Calculated properties

compound	system	theory	remark	log10 of net reaction events per site per second at 150 °C, disregarding competing reactions	log10 of net reaction events per site per second at 250 °C, disregarding competing reactions	log10 of net reaction events per site per second at 350 °C, disregarding competing reactions
aminated monoclinic HfO2(001), with 3.8 bridging NH2 and 3.8 bridging OH per nm²	reaction [C4H9S]* + HfCl4 → Cl* + [C4H9S]HfCl3 at a full inhibitor layer of butanethiol (bound by BuSH + NH2* → C4H9S* + NH3; 3.8 per nm²), less one molecule per cell,, 1.06 nm² cell, gas at 10 Pa	transition-state theory on optB88-vdW//r²SCAN+rVV10	not checked against measurements; in the adsorbed product the ligand only bridges to the surface; no saddle was found; the product can fall back, so it assumes a further step that takes 1 s; the products lie above the transition state; the slab has a lower form; with estimated vibrations	-9.7	-6.0	-1.9